DFT results

[transition-state theory on r2SCAN+rVV10] bare W(110), Hf(NO3)4 adsorbed on a full inhibitor layer of acetylacetone (enol) (bound by Hacac → C5H7O2* + ½ H2; 2.7 per nm²), 1.48 nm² cell, gas at 10 Pa (remark: not checked against measurements; with estimated vibrations): log10 of the equilibrium fractional coverage by the intact molecule, ignoring reactions (250 °C) = -6.7
[transition-state theory on HSE06-D3(BJ)//r2SCAN+rVV10] methylated amorphous SiO2 with 2.8 × 10¹⁴ Si-CH3/cm² and 1.4 × 10¹⁴ OH/cm² (SiOCH model), octylphosphonic acid adsorbed, 10 Pa gas pressure, 2.90 nm² cell (remark: not checked against measurements; one patch of a glass that a learned potential made; the slab may have a lower form): log10 of the equilibrium fractional coverage by the intact molecule, ignoring reactions (250 °C) = -1.9
[transition-state theory on rev-vdW-DF2//r2SCAN+rVV10] Ru (0001), bare, (tert-butylimido)tris(dimethylamido)tantalum adsorbed on a full inhibitor layer of aniline (bound by aniline → C6H6N* + ½ H2; 1.9 per nm²), less one molecule per cell,, 10 Pa gas pressure, 1.57 nm² cell (remark: not checked against measurements; with estimated vibrations): log10 of the equilibrium fractional coverage by the intact molecule, ignoring reactions (250 °C) = 0.0
[transition-state theory on optB88-vdW//r2SCAN+rVV10] amorphous Si3N4 (4.3 NH2 and 4.3 NH per nm²) with MoCl5 chemisorbed at a surface N-H site as N-MoCl4* after loss of HCl, H2 adsorbed, 10 Pa gas pressure, 1.16 nm² cell (remark: not checked against measurements; one patch of a glass that a learned potential made; the precursor's own reaction is doubtful; the slab has a lower form): log10 of the equilibrium fractional coverage by the intact molecule, ignoring reactions (250 °C) = -7.2
[transition-state theory on HSE06-D3(BJ)//r2SCAN+rVV10] amorphous Al2O3 with 7.2 OH per nm², HfCl4 adsorbed on a full inhibitor layer of aniline (bound by aniline + OH* → C6H6N* + H2O; 4.5 per nm²), 1.11 nm² cell, gas at 10 Pa (remark: not checked against measurements; one patch of a glass that a learned potential made; the slab has a lower form; with estimated vibrations): log10 of the equilibrium fractional coverage by the intact molecule, ignoring reactions (250 °C) = -9.2